compound & space group & method & remark & total magnetic moment per atom [Bohr magnetons per atom] \\
\hline
chalcopyrite AgInS$_{2}$ & No. 122 & r2SCAN+rVV10 & - & 0.00 \\
RbCuO$_{2}$ & No. 63 & r2SCAN+rVV10 & - & 0.00 \\
Sr$_{4}$Sn$_{2}$RuO$_{10}$ & No. 14 & r2SCAN & the magnetic order is undecided & 0.12 \\
Np$_{2}$Te$_{3}$ & No. 166 & r2SCAN+rVV10 & - & 0.00 \\
Pt6Si & P4/mmm & r2SCAN+rVV10 & - & 0.00 \\
Sr$_{6}$Bi$_{2}$Mg$_{2}$Te$_{5}$ & No. 166 & r2SCAN+rVV10 & - & 0.00 \\
Ta$_{4}$TeSe$_{4}$S$_{3}$ & No. 160 & r2SCAN+D4 & - & 0.00 \\
LiMg$_{2}$Hf$_{4}$B$_{12}$H & No. 160 & r2SCAN & - & 0.00 \\
Hf$_{8}$Ti$_{24}$CuC$_{20}$S$_{16}$ & No. 160 & r2SCAN & - & 0.00 \\
YHf$_{6}$N$_{9}$ & No. 148 & r2SCANh & - & 0.00 \\
ZrZn$_{2}$Al & No. 123 & r2SCAN & - & 0.00 \\
AgSbTeO$_{6}$ & No. 149 & r2SCAN & - & 0.00 \\
Cr$_{22}$VReO$_{72}$ & No. 6 & r2SCAN+rVV10 & - & 0.00 \\
Ti$_{3}$SnN$_{2}$ & No. 194 & r2SCAN & - & 0.00 \\
Ni$_{3}$In$_{2}$Sb & No. 164 & r2SCAN & - & 0.00 \\
Ca5O4S & R-3m & r2SCAN & - & 0.00 \\
Li2MgSnSe4 & Pmn21 & r2SCAN+rVV10 & - & 0.00 \\
NaGdZn6V16O48 & No. 1 & r2SCAN & the magnetic order is undecided & 0.10 \\
Ba(O$_{2}$)$_{2}$ & No. 141 & r2SCAN & the magnetic order is undecided & 0.40 \\
CsTlTi$_{2}$O$_{5}$ & No. 8 & HSE06 & - & 0.00 \\
Cu16HgIn8Al8S31 & P1 & r2SCANh & - & 0.00 \\
AgSbO$_{3}$ & No. 227 & r2SCAN & - & 0.00 \\
Sr$_{2}$Ag$_{3}$AsO$_{6}$ & No. 12 & HSE06 & - & 0.00 \\
LaSc$_{3}$O$_{5}$ & No. 63 & r2SCAN & - & 0.00 \\